DFT results

r2SCAN+rVV10 gives the band of the bend of OH bonded to two Hf (the lower in wavenumber of 2 such; 3 modes per cell) at the reacting site before the step O-H* + TaCl5 → O-TaCl4* + HCl on hydroxylated m-HfO2(-111) surface (OH coverage: 2.3 nm⁻² terminal, 2.3 nm⁻² bridging) (in-plane cell area of 1.3 nm²) (remark: such values missed their lab check in r2SCAN+rVV10) a harmonic wavenumber (intensity-weighted mean) of 933 cm-1 and a harmonic wavenumber with D in place of H of 677 cm-1. rev-vdW-DF2 predicts that the band of the Ga-O stretch of OH bonded to Ga (the higher in wavenumber of 2 such; one mode per cell) at the reacting site before the step O-H* + Si(OEt)4 → O-Si(OEt)3* + EtOH on amorphous InGaZnO4 with a surface OH density of 6.9 nm⁻² (in-plane cell area of 1.2 nm²) (remark: such values missed their lab check in r2SCAN+rVV10; one small patch, and a learned potential made the glass) has a harmonic wavenumber of 641 cm-1. DFT-PBEsol predicts that the band of the bend of OH bonded to Si (2 modes per cell) at the reacting site before the step Y-O-H* + HfCl4 → Y-O-HfCl3* + HCl (earlier: YCp3 binds at O-H and loses Cp as CpH, then H2O replaces the grafted group's Cp with OH, releasing CpH (twice)) on α-cristobalite SiO2(101) slab bearing 4.9 single silanols (≡Si-OH) per square nanometer of surface (in-plane cell area of 1.6 nm²) (remark: such values missed their lab check in r2SCAN+rVV10; one OH had gained or lost an atom beforehand, which the equation doesn't show) has a harmonic wavenumber (intensity-weighted mean) of 1014 cm-1. DFT-r2SCAN gives C on Al's site next to La on Al's site in alpha-Al2O3 (R-3c) (charge 0, C1 symmetry, local vibrational mode: the 3rd highest of 3, mainly a stretch of O-C) (remark: its lab check passed, but had no case like this) a harmonic wavenumber of 951 cm-1, a harmonic wavenumber (¹³C in place of ¹²C at the defect's C) of 942 cm-1 and a harmonic wavenumber (¹⁸O in place of ¹⁶O at an O 1.44 Å from the defect's C) of 933 cm-1. rev-vdW-DF2 predicts that the band of the skeletal bend at C bonded to O and Ru (mixed with the skeletal bend at Ru bonded to C and 9 Ru; 2 modes per cell) at the reacting site after the step W(CO)6 → W(CO)5* + CO* on uncovered (0001) face of ruthenium (in-plane cell area of 1.0 nm²) (remark: such values missed their lab check in r2SCAN+rVV10; the product may have lower forms) has a harmonic wavenumber (intensity-weighted mean) of 410 cm-1. HSE06 at r2SCAN's lattice predicts that C on As's site next to Sn on In's site in CuAu-I ordered InGaAs2 (P-4m2) (In and Ga in alternate (001) planes (the real alloy is mostly random), charge 0, Cs symmetry, local vibrational mode: the 2nd highest of 3) has a harmonic wavenumber (64-site cell, one k-point) of 538 cm-1. r2SCAN+rVV10 predicts that a gain peak (mostly the symmetric C-H stretch of CH3 bonded to Si) in the infrared difference spectrum (after less before, reacting groups only, field normal to the surface, 20 cm-1 line width) of the step SiMe3(NMe2) → SiMe3* + NMe2* on bare MgO(100) surface with no adsorbates (in-plane cell area of 1.4 nm²) (remark: such values missed their lab check in r2SCAN+rVV10; the product may have lower forms) has a harmonic wavenumber of 3001 cm-1. rev-vdW-DF2 gives the band of the rock of CH3 bonded to Ge (2 modes per cell) at the reacting site before the step CH3* + H* → CH4(g) (at two bonded surface atoms (Ge-CH3 and Ge-H)) on otherwise H-covered Si(110) (1.3 nm² cell) a harmonic wavenumber (intensity-weighted mean) of 770 cm-1. DFT-r2SCAN gives B on Ga's site next to O on N's site in wurtzite GaN (P63mc) (charge +1, Cs symmetry, local vibrational mode: the 2nd highest of 10) a harmonic wavenumber of 909 cm-1 and a harmonic wavenumber (¹⁰B in place of ¹¹B at the defect's B) of 939 cm-1. rev-vdW-DF2 predicts that the band of the antisymmetric C-H stretch of CH3 bonded to N (the lower in wavenumber of 2 such; 2 modes per cell) at the reacting site before the step N-Hf(NH2)(NEtMe)2* + NH3 → N-Hf(NH2)2(NEtMe)* + HNEtMe (earlier: Hf(NEtMe)4 binds at N-H and loses NEtMe as HNEtMe, then NH3 replaces the grafted group's NEtMe with NH2, releasing HNEtMe) on β-Si3N4(0001) with 6.0 NH2/nm² and 6.0 NH/nm² (in-plane cell area of 1.5 nm²) (remark: such values missed their lab check in r2SCAN+rVV10) has a harmonic wavenumber (intensity-weighted mean) of 2862 cm-1. RPBE at r2SCAN's lattice gives the B-H pair (B_Si–H_i) in 3C-SiC (F-43m, No. 216) (3C polytype, charge 0, C3v symmetry, local vibrational mode: the highest of 2, mainly a stretch of C-H) a harmonic wavenumber of 3047 cm-1. DFT-PBEsol predicts that the C-C pair (C_S–C_S) in 2H-WS2 (2H polytype, at the measured lattice, charge -1, D3h symmetry, local vibrational mode: the 2nd highest of 5, shared by the defect's C and C, 2-fold degenerate) has a harmonic wavenumber of 680 cm-1. PBEsol at r2SCAN's lattice gives the Ag-Si pair (Ag_Zn–Si_Zn) in wurtzite ZnO (charge +1, C1 symmetry, local vibrational mode: the 3rd highest of 5) (remark: its lab check passed, but had no case like this) a harmonic wavenumber of 791 cm-1. r2SCAN+rVV10 predicts that the band of the skeletal bend at N bonded to two C and two Mo (mixed with the rock of CH3 bonded to N; the higher in wavenumber of 2 such; one mode per cell) at the reacting site after the step SiMe3(NMe2) → SiMe3* + NMe2* on bare Mo(110) (1.1 nm² cell) (remark: such values missed their lab check in r2SCAN+rVV10; the product may have lower forms) has a harmonic wavenumber of 514 cm-1 and a harmonic wavenumber with D in place of H of 438 cm-1. PBEsol at r2SCAN's lattice gives the Al-N pair (Al_Y–N_O) in cubic Y2O3 (Ia-3, No. 206) (charge +2, C1 symmetry, local vibrational mode: the highest of 5, mainly a stretch of O-N) (remark: its lab check passed, but had no case like this) a harmonic wavenumber of 975 cm-1. PBEsol at r2SCAN's lattice predicts that the Si-Ta pair (Si_Zr–Ta_Zr) in baddeleyite (ZrO2) (charge +1, C1 symmetry, local vibrational mode: the highest of 2, mainly a stretch of O-Si) (remark: its lab check passed, but had no case like this) has a harmonic wavenumber of 906 cm-1.